{"formula": "NbTaCaO6", "sg": "P-31c", "xc": "r2SCAN meta-GGA", "shear modulus [GPa]": 53.7, "Young's modulus [GPa]": 139, "Poisson ratio": 0.30, "density [g/cm³]": 5.70, "hydrostatic bulk modulus [GPa]": 97.2, "universal anisotropy index": 1.2}